Calculated properties

ZB GaN:Ca (Ca on 12.5% of cation sites, compensating V_N on 4.17% of N sites), stress-free, one quasi-random Ga42Ca6N46 cell by r²SCAN (remark: not checked against measurements) -> energy above the wurtzite phase 38.7 meV per formula unit
bare Ru(0001), band of the symmetric Si-C stretch of CH3 bonded to Ru and Si (mixed with the skeletal bend at Ru bonded to C, 9 Ru and Si; one mode per cell) at the reacting site before the step Cl* + SiMe3* → SiMe3Cl (earlier: SiMe3Cl dissociates at its bond to Cl), 1.0 nm² cell by GGA-PBEsol -> mean bond distance of the stretching bonds 1.927 Å
first intermediate in the aqueous oxidation of the Si-Si bond of SiF-Si across the dimer of a nine-atom cage cut from Si(100) and capped with H (a cluster model of silicon) by HO2⁻, 3 further explicit waters, etchant at 1 mol/L, multistep oxidation; at this point: adduct by B3LYP-D4/C-PCM -> length of the Si–Si bond to the leaving group 2.388 Å, silicon–oxygen distance in the new bond 1.703 Å, entering group–reaction centre–leaving group bond angle 126 °
one Pt atom on a free-standing GaS monolayer missing one S atom from its upper face, where it lands from above, in a periodic sheet of 63 atoms by HSE06+rVV10 on r2SCAN+rVV10 geometries -> absolute HOMO level on the vacuum scale, atom side -6.71 eV, LUMO energy relative to the vacuum level on the atom's side -3.57 eV